## Al2InLuO6 in P-3m1
mBEEF results
ΔEf: -3.02 eV atom⁻¹